First-principles data

When the (1 1 0) full-Heusler Rh2NiSn surface (6.5 Å film) is calculated with HSE12, the magnetic moment is 0.5 μB per atom.
We ran GGA-PBEsol on a neutral sulfur monovacancy (V_S) (site 2 of 2) in rhombohedral Y2MnZrS6 (space group No. 146) (30-atom cell, from the pure elements) and found that its formation energy is 3.7 eV.
When ReOCl4 (space group I4) is calculated with r²SCAN, the largest spin moment on one atom is 0.754 μB.
We ran mBEEF on the (0 0 1) tetragonal Pt8Sn surface (space group No. 139) (7.9 Å film) (remark: doubtful: it includes the strain energy of another functional's geometry) and found that its surface energy is 1.8 J/m².